{"compound": "La6CN2F3", "space_group": "No. 12", "method": "r2SCAN", "R(450 nm) [%]": 15, "R(550 nm) [%]": 32, "R(633 nm) [%]": 49, "R(650 nm) [%]": 53}
{"compound": "TaAl", "space_group": "No. 65", "method": "r2SCAN", "interband imaginary permittivity ε″ at 0.5 eV": 87, "interband imaginary permittivity ε″ at 0.75 eV": 60, "interband imaginary permittivity ε″ at 1 eV": 46, "interband imaginary permittivity ε″ at 1.25 eV": 36, "interband imaginary permittivity ε″ at 1.5 eV": 29, "interband imaginary permittivity ε″ at 2 eV": 19}
{"compound": "Na3Sr2PaSe6", "space_group": "No. 12", "method": "r2SCAN+rVV10", "main component Vzz of the EFG tensor at Sr [×10²¹ V/m²]": 1.97, "EFG asymmetry (Sr)": 0.19, "magnitude of CQ(Sr) [MHz]": 14.6, "highest Sr NQR frequency [MHz]": 2.42, "main component Vzz of the EFG tensor at Pa [×10²¹ V/m²]": -3.77, "EFG asymmetry (Pa)": 0.09}
{"compound": "La2YSn7", "space_group": "No. 65", "method": "r2SCAN", "R(450 nm) [%]": 60, "R(550 nm) [%]": 58, "R(633 nm) [%]": 60, "R(650 nm) [%]": 61}
{"compound": "Y3GaN2", "space_group": "No. 194", "method": "r2SCAN", "ε′(633 nm)": -3.0, "Im(ε) at 633 nm": 10}
{"compound": "Li4FeAsO6", "space_group": "No. 5", "method": "r2SCAN+U", "energy above hull (E_hull) [meV atom⁻¹]": 72, "ρ_calc [g/cm³]": 4.08}
{"compound": "KNa2RuCl6", "space_group": "No. 146", "method": "r2SCAN+rVV10", "effective mass of conduction electrons within the a–b plane [m_0]": 33}
{"compound": "La3YV4O16", "space_group": "No. 21", "method": "r2SCAN", "energy above hull (E_hull) [meV atom⁻¹]": 8, "E_coh per atom [eV/atom]": 6.62, "ρ_calc [g/cm³]": 4.54}